Simulation summary

Q: What does r2SCAN+rVV10 on rev-vdW-DF2 geometries give for an ordered monolayer of the thiol C7H8S (R-SH → RS* + ½ H2, R = benzyl) on Ag(111) (clean surface) (3.97 molecules per nm², 2 per cell) (remark: not checked against measurements; without the metal adatoms that real thiolates bind)?
A: The grafting energy per molecule from the vapour onto the ungrafted surface (favourable when negative) is -1.24 eV.

Task: estimate the rev-vdW-DF2 result for an ordered monolayer of the thiol C4H10S (R-SH → RS* + H*, R = butyl, H* on a surface anion) on clean rutile GeO2 (110) surface (2.8 molecules per nm², 1 per cell) (remark: not checked against measurements; sensitive to the slab's thickness).
Answer: grafting energy per molecule from the vapour onto the ungrafted surface (favourable when negative) -1.74 eV and energy change per unit area on reaction of the gas with the uncoated surface (negative if energy is released) -4.9 eV/nm²

Task: estimate the optB88-vdW on rev-vdW-DF2 geometries result for an ordered monolayer of the carboxylic acid C13H26O2 (R-COOH → RCOO* + ½ H2, R = dodecyl) on Pt(111) (clean surface) (5 molecules per nm², 1 per cell) (remark: not checked against measurements).
Answer: grafting energy per molecule from the vapour onto the ungrafted surface (favourable when negative) -1.63 eV

Task: estimate the BEEF-vdW on rev-vdW-DF2 geometries result for an ordered monolayer of the alkyne C10H18 (R-C≡CH → RCC* + ½ H2, R = octyl) on adsorbate-free RuAl(110) (3.19 molecules per nm², 2 per cell) (remark: not checked against measurements; r2SCAN+rVV10's magnetism here may be an artefact).
Answer: grafting energy per molecule from the vapour onto the ungrafted surface (favourable when negative) -2.05 eV and substrate work function before coating 4.91 eV

Q: What does rev-vdW-DF2 give for an ordered monolayer of the sulfonic acid C8H18O3S (R-SO3H → RSO3* + H*, R = octyl, H* on a surface anion) on adsorbate-free AlN(10-10) (3.24 molecules per nm², 1 per cell) (remark: not checked against measurements)?
A: The grafting energy per molecule from the vapour onto the ungrafted surface (favourable when negative) is -5.54 eV and the energy change per unit area on reaction of the gas with the uncoated surface (negative if energy is released) is -18.0 eV/nm².

Q: What does optB88-vdW on rev-vdW-DF2 geometries give for an ordered monolayer of the phosphonic acid C12H11O3P (R-PO(OH)2 → RPO3H* + H*, R = biphenyl-4-yl, H* on a surface anion) on clean rutile TiO2 (110) surface (3.49 molecules per nm², 2 per cell) (remark: not checked against measurements; sensitive to the slab's thickness; protons moved, so the layer isn't quite the equation's product)?
A: The grafting energy per molecule from the vapour onto the ungrafted surface (favourable when negative) is -3.40 eV.

Task: estimate the r2SCAN+rVV10 on rev-vdW-DF2 geometries result for an ordered monolayer of the phosphonic acid C10H6F17O3P (R-PO(OH)2 → RPO3H* + H*, R = 1H,1H,2H,2H-perfluorodecyl, H* on a surface anion) on adsorbate-free MgO(100) (3.79 molecules per nm², 2 per cell) (remark: not checked against measurements; protons moved, so the layer isn't quite the equation's product; the molecules pull a cation off the surface, and may etch it).
Answer: grafting energy per molecule from the vapour onto the ungrafted surface (favourable when negative) -3.55 eV

Q: What does BEEF-vdW on rev-vdW-DF2 geometries give for an ordered monolayer of the carboxylic acid C9H18O2 (R-COOH → RCOO* + ½ H2, R = octyl) on bare CoSi2(111), ending in a Si-Co-Si trilayer (4.1 molecules per nm², 2 per cell) (remark: not checked against measurements)?
A: The grafting energy per molecule from the vapour onto the ungrafted surface (favourable when negative) is -1.63 eV and the substrate work function before coating is 5.37 eV.

Q: What does BEEF-vdW on rev-vdW-DF2 geometries give for an ordered monolayer of C6H6O (R-OH → RO* + ½ H2, R = phenyl) on adsorbate-free TiN(100) (3.2 molecules per nm², 2 per cell) (remark: not checked against measurements; a ring has leant over, and binds through its carbons)?
A: The grafting energy per molecule from the vapour onto the ungrafted surface (favourable when negative) is -1.43 eV.

Q: What does optB88-vdW on rev-vdW-DF2 geometries give for an ordered monolayer of the sulfonic acid C18H38O3S (R-SO3H → RSO3* + ½ H2, R = octadecyl) on W(110) (clean surface) (4.04 molecules per nm², 2 per cell) (remark: not checked against measurements)?
A: The grafting energy per molecule from the vapour onto the ungrafted surface (favourable when negative) is -4.53 eV.

Task: estimate the BEEF-vdW on rev-vdW-DF2 geometries result for an ordered monolayer of the phosphonic acid C12H24F3O3P (R-PO(OH)2 → RPO3H* + ½ H2, R = 12,12,12-trifluorododecyl) on Cu(100) (clean surface) (3.16 molecules per nm², 1 per cell) (remark: not checked against measurements).
Answer: grafting energy per molecule from the vapour onto the ungrafted surface (favourable when negative) -2.05 eV and substrate work function before coating 4.73 eV

Q: What does r2SCAN+rVV10 on rev-vdW-DF2 geometries give for an ordered monolayer of the alkene C9H10 (Ge-H* + R-CH=CH2 → Ge-CH2CH2R*, R = benzyl) on H/Ge(100)-(2×1) (1 H on each dimer atom) (3.13 molecules per nm², 2 per cell) (remark: not checked against measurements)?
A: The grafting energy per molecule from the vapour onto the ungrafted surface (favourable when negative) is -1.85 eV.

Q: What does optB88-vdW on rev-vdW-DF2 geometries give for an ordered monolayer of the phosphonic acid C11H23O3P (R-PO(OH)2 → RPO3H* + ½ H2, R = undec-10-enyl) on bare NiAl(110) (4.33 molecules per nm², 1 per cell) (remark: not checked against measurements)?
A: The grafting energy per molecule from the vapour onto the ungrafted surface (favourable when negative) is -3.69 eV.

Q: What does BEEF-vdW on rev-vdW-DF2 geometries give for an ordered monolayer of the sulfonic acid C4H10O3S (R-SO3H → RSO3* + H*, R = butyl, H* on a surface anion) on bare monoclinic ZrO2(001) (3.73 molecules per nm², 1 per cell) (remark: not checked against measurements; the surface may rebuild to a lower form)?
A: The grafting energy per molecule from the vapour onto the ungrafted surface (favourable when negative) is -2.26 eV.

Q: What does r2SCAN+rVV10 on rev-vdW-DF2 geometries give for an ordered monolayer of the carboxylic acid C13H10O2 (R-COOH → RCOO* + ½ H2, R = biphenyl-4-yl) on Co(0001) (clean surface) (4.76 molecules per nm², 2 per cell) (remark: not checked against measurements)?
A: The grafting energy per molecule from the vapour onto the ungrafted surface (favourable when negative) is -1.82 eV and the substrate work function before coating is 5.13 eV.

Task: estimate the rev-vdW-DF2 result for an ordered monolayer of the amine C10H6F17N (R-NH2 → RNH2*, R = 1H,1H,2H,2H-perfluorodecyl) on Ru(0001) (clean surface) (2.27 molecules per nm², 1 per cell) (remark: not checked against measurements).
Answer: grafting energy per molecule from the vapour onto the ungrafted surface (favourable when negative) -1.92 eV, energy change per unit area on reaction of the gas with the uncoated surface (negative if energy is released) -4.4 eV/nm² and substrate work function before coating 5.34 eV